First-principles data

| Formula | System | Functional | Remark | Theoretical mean energy of the third-lowest minority-spin impurity band in the gap (above the valence band edge) [eV] | Theoretical bottom of the third-lowest minority-spin impurity band in the gap (above the valence band edge) [eV] | Theoretical top of the third-lowest minority-spin impurity band in the gap (above the valence band edge) [eV] | Filling of the third-lowest minority-spin impurity band in the gap [%] | Share on Cd of the third-lowest minority-spin impurity band in the gap [%] | Share on Cd's neighbors of the third-lowest minority-spin impurity band in the gap [%] |
|---|---|---|---|---|---|---|---|---|---|
| 4H-SiC (space group P6₃mc) in which Cd replaces 2.78% of the Si atoms (1.3×10²¹ cm⁻³) | ordered array of neutral impurities on hexagonal (h) sites, 4 nearest-neighbor C, pure host's r2SCAN lattice, local symmetry 3m, spin-orbit coupling neglected | DFT (r2SCAN) | not checked against measurements; another form is close in energy, and other methods may prefer it; the valence band edge is ill-defined | 0.840 | 0.60 | 1.02 | 0.0 | 19 | 41 |